First-principles data

At the DD-RSH-CAM level, Mg incorporated on the Al sublattice (site 1 of 4) in Al$_{7}$P$_{6}$As in Imm2 (on 1 of 14 sublattice sites) (remark: doubtful) shows a total spin magnetic moment of the cell of 0.000 μ_B and a highest spin magnetic moment among all atomic sites of 0.000 μ_B. According to AM05, In incorporated on the Ta sublattice in wolframite-type ScTaO$_{4}$ (on 1 of 8 sublattice sites) has a total spin magnetic moment of the cell of 1.996 μ_B and a highest spin magnetic moment among all atomic sites of 0.532 μ_B. At the MS1 level, the neutral F vacancy in Ba$_{2}$F$_{2}$BrI in P4mm (24-atom supercell) shows a total spin magnetic moment of the cell of 1 μ_B and a highest spin magnetic moment among all atomic sites of 0.032 μ_B. According to DFT-LDA, P on the N site (P_N) (site 1 of 3) in a sheet of CuB2C8N8 (1 in every 8 substituted) has a total spin magnetic moment of the cell of 1 μ_B and a highest spin magnetic moment among all atomic sites of 0.646 μ_B. According to AM05, the neutral Te vacancy in ordered PbSe$_{0.5}$Te$_{0.5}$ in P4/nmm (32-atom supercell) has a total spin magnetic moment of the cell of 0.002 μ_B and a highest spin magnetic moment among all atomic sites of 0.000 μ_B. According to PBEsol+D3, the neutral In vacancy in magnesium indium gallium oxide (MgInGaO$_{4}$) in Imma (28-atom supercell) has a total spin magnetic moment of the cell of 3 μ_B and a highest spin magnetic moment among all atomic sites of 0.615 μ_B. At the PBEsol+SOC level, Fe incorporated on the Nb sublattice in cation-ordered rock-salt Li$_{3}$NbO$_{4}$ (on 1 of 4 sublattice sites) shows a total spin magnetic moment of the cell of 2.998 μ_B, a highest spin magnetic moment among all atomic sites of 2.186 μ_B and a largest magnitude of the atomic orbital moment μ$_{L}$ of 0.007 μ_B. According to r2SCAN+rVV10, Ru incorporated on the Cu sublattice in Cu$_{2}$HgSiS$_{4}$ in Pmn2$_{1}$ (on 1 of 8 sublattice sites) has a total spin magnetic moment of the cell of 3 μ_B and a highest spin magnetic moment among all atomic sites of 1.875 μ_B.